Simulation summary

Within DFT-HSE06, MgCd2HgS4 [I-42m] (+0.8% uniaxial strain along [100]) is found to have a theoretical VBM–CBM gap of 2.21 eV. Ba2SrRuSe6 [I4/m] was studied in MACE-MPA-0 (machine-learned potential), where its second-order elastic constant C44 equals 16.23 GPa and its polycrystalline Poisson's ratio ν (Hill average) equals 0.387. Within PET-OMAD-S+D3(BJ) (machine-learned potential), CSe2 [P42/mnm] (at 0.5 GPa) is found to have an atomic volume of 24.3 Å3/atom. Mn2FePt2CoAl2 [P-4m2] was studied in PET-OMat-S (machine-learned potential) (remark: without LO-TO splitting), where its highest Γ-point phonon frequency equals 341 cm-1. Cu2Pt3Mg3 [Immm, orthorhombic] was studied in MS1 (remark: doubtful: it includes the strain energy of another functional's geometry), where its E_form equals -0.57 eV/atom. hexagonal La2O3 [P-3m1] (+1.2% shear strain between [0001] and [1-100]) was studied in TASK (remark: doubtful), where its conduction-band effective mass equals 1.51 m_0. Within r2SCAN+D3(BJ), C13H9BrN2O2Te [P21/c] is found to have a ⟨d_NN⟩ (Te site, 2-fold coordination) of 1.997 Å. Al2In4Y3 [C2/m, monoclinic] was studied in DFT-PBEsol (remark: doubtful), where its DOS within ~0.2 eV of E_F equals 0.375 states/eV per atom.